Computed values

RuO(chd) adsorbed on Ru(10-11), chd: 1,3-cyclohexadiene; rev-vdW-DF2; nearest-neighbor distance from adsorbate Ru to surface Ru: 2.42 Å; minimum adsorbate–surface C–Ru distance: 2.15 Å; minimum adsorbate–surface O–Ru distance: 2.03 Å; maximum Ru–C bond distance in the adsorbate: 2.26 Å; longest intra-adsorbate C-C bond length: 1.53 Å; intra-adsorbate Ru–O bond length: 1.94 Å